With r2SCAN+U with 0 eV on W, we obtain for inverse trirutile Cr₂WO₆ (element: O, u: W 0) an energy of a vacancy of O in a face of 2.79 eV. With r2SCAN+U, we obtain for double perovskite Sr₂NiUO₆ (element: O, face: (0 0 1)) an energy of a vacancy of O in a face of 4.40 eV. With r2SCAN+U, we obtain for CaV₄O₆ in P2₁/m, no. 11 an energy of a vacancy of O in a face of 4.92 eV. With r2SCAN+U, we obtain for CaV3O7 in Pnma an energy of a vacancy of O in a face of 4.83 eV. Calculations on GdFe3(BO3)4 in P3121 with r2SCAN+U yield an energy of a vacancy of O in a face of 1.83 eV. Calculations on wolframite-type nickel(II) tungstate (element: O, face: (0 0 1)) with r2SCAN+U yield an energy of a vacancy of O in a face of 3.82 eV. With r2SCAN+U, we obtain for MnV2O5 in Cmcm an energy of a vacancy of O in a face of 3.96 eV. Calculations on okayamalite (Ca₂SiB₂O₇) with r²SCAN yield an energy of a vacancy of O in a face of 5.51 eV. With r2SCAN+U, we obtain for ferberite (FeWO4) in P2/c an energy of a vacancy of O in a face of 4.70 eV. Calculations on Bi₂NiO₆ in P4₂/mnm, no. 136 (element: O, u: Ni 6) with r2SCAN+U with 6 eV on Ni yield an energy of a vacancy of O in a face of -0.35 eV. Calculations on MgW₂O₆ in Pmn2₁, no. 31 with r2SCAN+U yield an energy of a vacancy of O in a face of 4.27 eV. Calculations on tetragonal barium titanium oxide with r²SCAN yield an energy of a vacancy of O in a face of 5.24 eV. Calculations on V₂SiO₅ in P-1, no. 2 (element: O) with r²SCAN yield an energy of a vacancy of O in a face of 4.99 eV. With r²SCAN, we obtain for BiTaO4 in Pnna an energy of a vacancy of O in a face of 3.91 eV. Calculations on CaV₂O₄ in P2₁/c, no. 14 with r2SCAN+U yield an energy of a vacancy of O in a face of 4.90 eV. Calculations on orthorhombic perovskite CaVO₃ with r2SCAN+U yield an energy of a vacancy of O in a face of 4.69 eV.